Simulation summary

crystal  case  theory  remark  result
t-ZrO₂ (101) slab in vacuum (P42/nmc, 5 cation layers)  indices for (a, b, c) = (3.6, 3.6, 5.2) Å, 1 HCl(ads) per 45 Å² on each side  r2SCAN+rVV10  not checked against measurements  cation sublattice layer spacing L1–L2 (L1 at the surface, both faces averaged) 2.954 Å; cation sublattice layer spacing L2–L3 (L1 at the surface, both faces averaged) 2.960 Å
a free-standing (100) film of 8 cation layers cut from tetragonal (P42/nmc) HfO2  indexed on a 3.6 × 3.6 × 5.2 Å cell, with 3 × (O replaced by 2 F) on each face per 37 Å² cell  r2SCAN+rVV10  not checked against measurements; it may have no barrier to the lower form; only metastable  out-of-plane distance between metal-ion layers 1 and 2, numbered from the termination with the higher vacuum level 1.964 Å; out-of-plane distance between metal-ion layers 2 and 3, numbered from the termination with the higher vacuum level 1.736 Å; out-of-plane distance between metal-ion layers 3 and 4, numbered from the termination with the higher vacuum level 1.838 Å; out-of-plane distance between metal-ion layers 4 and 5, numbered from the termination with the higher vacuum level 1.758 Å; out-of-plane distance between metal-ion layers 5 and 6, numbered from the termination with the higher vacuum level 1.775 Å; out-of-plane distance between metal-ion layers 6 and 7, numbered from the termination with the higher vacuum level 1.941 Å